DFT results

DFT (r2SCAN) gives Ru₄AlSi₃ (No. 229) (remark: doubtful: it includes the strain energy of another functional's geometry) an E_mix (ref. RuAl and RuSi, both Pm-3m) of -56.11 meV atom⁻¹.